Computed values

[MACE-MPA-0 (machine-learned potential)] TaWMo2C4 (P3m1), -1% biaxial strain in the (0001) plane: strain energy = 4.569 meV atom⁻¹, average in-plane stress (tensile positive) = -7.050 GPa
[HSE06+D3(BJ)] C7H8O2Te (P-1), at 2 GPa: computed Eg = 2.5 eV
[GW (G0W0 from r2SCAN)] SrLi2S2 (I4_1/amd): computed Eg = 4.8 eV
[MACE-MPA-0+D3(BJ) (machine-learned potential)] BaHfAs2O8 (P-3m1) (remark: without LO-TO splitting): ω_max(Γ) = 943 cm^-1
[PBEsol] Fe2Au6Ni (C2/m): cell volume per atom = 15 Å^3/atom
[MACE-MPA-0 (machine-learned potential)] Mo4CoGaS8 (F-43m): cell volume per atom = 17 Å^3/atom
[r2SCAN+rVV10] WTa2S2Se2Te2 (P3m1): average DOS within approximately ±0.4 eV of the Fermi level = 0.558 states/eV per atom
[MN15-L] Hg3BiI3 (Pm), -4.5% uniaxial strain along [010]: power reflection coefficient at 589 nm = 30.30 %, RI at 589 nm = 3.203, imaginary refractive index (589 nm) = 0.846, RI at 193 nm = 1.612, imaginary refractive index (193 nm) = 1.553
[PBEsol] CrRuP (Pnma), +2.4% biaxial strain in the (001) plane: computed lowest direct band-gap energy E_dir = 0.347 eV
[HSE12s] Ta7Pd6 (R-3m): computed Eg = 0.0 eV
[PET-OMat-S (machine-learned potential)] NbV3Ge8 (Immm): G_VRH = 87.35 GPa, Young's modulus (Voigt–Reuss–Hill average) = 214.9 GPa, Poisson's ratio (Voigt–Reuss–Hill average) = 0.230, vL (polycrystal) = 5.791 km/s, speed of sound (shear waves, polycrystal) = 3.429 km/s, Debye characteristic temperature from elastic data = 454.5 K
[r2SCAN] HfMn3Ga8 (P3m1), at 3 GPa: volumetric change = -3.316 %